Q: What does RPBE ΔSCF on r²SCAN+rVV10 geometries give for a surface Ir atom (bonded to 9 Ir, and to Si of the adsorbate; 1.2 Å below the adsorbate-free surface's top heavy atom) beside reacted SiHCl3 (split into Cl2Si (on Ir and O), H (on O) and Cl (on Ir)) on Ir(111)-(2×2) with 0.25 ML of O in fcc sites (coverage 0.98 per nm²) (remark: its lab check passed, but had no case like this; other products may be lower)?
A: The Ir 4f7/2 core-level binding energy relative to EF (calibrated against one experimental peak) is 60.60 eV and the Ir 4f7/2 relative binding energy (substrate line set to zero) is -0.21 eV.